Simulation summary

Calculations on an O atom (bonded to 1 In, 1 Ga and 1 Zn; 3.51 Å from the defect) at interstitial H (charge +1; as a hydroxyl; nearest metals Zn at 2.4 Å, In at 2.6 Å, In at 2.9 Å, In at 3.1 Å and Ga at 3.2 Å) in low-density non-crystalline InGaZnO4 (mass density 5.24 g/cm³) with LAK on r²SCAN geometries (remark: such values missed their lab check; a learned potential made the glass) yield a quadrupole coupling C_Q of ¹⁷O of 5.20 MHz.